[SevenNet-0+D3(BJ) (machine-learned potential)] monoclinic SnGeO4 (space group C2/m): E_f = -1.66 eV atom⁻¹
[HSE] tetragonal TiNb2Mo3 (space group P4/mmm) (remark: doubtful: it includes the strain energy of another functional's geometry): E_f = -0.06 eV atom⁻¹
[r²SCAN] monoclinic Sr2Mg2Zn3CuSi4 (space group Cm): E_f = -0.30 eV atom⁻¹
[WC] orthorhombic CoPd5HfGe4 (space group Amm2) (remark: doubtful: it includes the strain energy of another functional's geometry): E_f = -0.49 eV atom⁻¹
[PET-OMat-S (machine-learned potential)] tetragonal Co2NiPt7Pd2 (space group I4mm): E_f = -0.07 eV atom⁻¹
[WC] monoclinic Li2Ga2SeS3 (space group C2) (remark: doubtful: it includes the strain energy of another functional's geometry): E_f = -1.04 eV atom⁻¹
[PET-OMAD-S (machine-learned potential)] Ba8Pt3Pd2 (space group C2/m): E_f = -0.48 eV atom⁻¹
[GGA-PBEsol] triclinic PbBiPO5 (space group P-1): E_f = -1.83 eV atom⁻¹